Crystal  Space group  Case  Theory  Remark  Result
Ti₃VMo₄Pd₄  I4mm  -  vdW-DF2  -  density of states within about 0.4 eV of the Fermi level 0.697 states/eV per atom
ZrPtSe₂Te₂  P3m1  V_Te[0] center (site 4 of 4), 36 atoms per supercell, pure elements as reference  OFR2  doubtful: it includes the strain energy of another functional's geometry  defect formation energy 1.70 eV